Simulation summary

Mo2Cr4Zn3C3 [C2/c] by DFT (r2SCAN) → Mo 4d contribution to N(E_F) in states per eV per Mo atom 0.76, Cr 3d contribution to N(E_F) in states per eV per Cr atom 0.98, Zn 3d contribution to N(E_F) in states per eV per Zn atom 0.017, C 2p contribution to N(E_F) in states per eV per C atom 0.097